Calculated properties

1. bandylite (CuH₄BO₄Cl): r2SCAN+rVV10 E_form -1.37 eV/atom
2. CuCrO(PO₄) (space group #15): r²SCAN calculated minimum direct band gap 0.85 eV
3. YbAuIn₄ (space group #63): r²SCAN V/N 24.2 Å^3/atom
4. Cs2Pt3Se4 (space group Fmmm): GGA-PBE D_calc 6.85 g/cm^3, energy relative to competing phases -21 meV/atom, energy of cohesion 3.89 eV/atom
5. BeHBO₃ (space group #1): r2SCAN0 calculated band gap 10.08 eV
6. Be2CrF6 (space group P21/c): r2SCAN+U+rVV10 (remark: the magnetic order is undecided) maximum atomic magnetic moment μ_max 3.06 μB, saturation magnetisation μ_0M_s 0.43 T, ferromagnetic stabilization energy relative to the lowest competing magnetic order 0.0 meV per magnetic atom
7. ScCrN₂ (space group #227): r2SCAN+rVV10 maximum atomic magnetic moment μ_max 2.30 μB, saturation magnetisation μ_0M_s 0.00 T, ferromagnetic stabilization energy relative to the lowest competing magnetic order -153.7 meV per magnetic atom
8. Ba₂InO₃I (space group #129): HSE calculated minimum direct band gap 2.97 eV
9. Mg(OH)₂ (space group #157): r2SCAN+rVV10 magnetization M 0.00 Bohr magnetons per atom
10. CeFe2Rh13 (space group R-3m): r²SCAN E_form -0.15 eV/atom
11. LiNiO2 (space group C2/m): r2SCAN+U ferromagnetic stabilization energy relative to the lowest competing magnetic order -6 meV per magnetic atom
12. BaMnO₂ (space group #152): r²SCAN D_calc 5.51 g/cm^3, energy relative to competing phases -15 meV/atom, energy of cohesion 5.16 eV/atom
13. Zn₃SiSb₂Te₂ (space group #115): r2SCANh magnetization M 0.00 Bohr magnetons per atom
14. Li₂SiAs₂ (space group #115): r²SCAN magnetization M 0.00 Bohr magnetons per atom
15. Li₂CrCl₄ (space group #74): r2SCAN+U maximum atomic magnetic moment μ_max 3.50 μB, saturation magnetisation μ_0M_s 0.00 T, ferromagnetic stabilization energy relative to the lowest competing magnetic order -9 meV per magnetic atom
16. LiEuOSe (space group #129): GGA-PBEsol f-electron excitation energy to the unoccupied bands in the Hubbard-I approximation 8.1 eV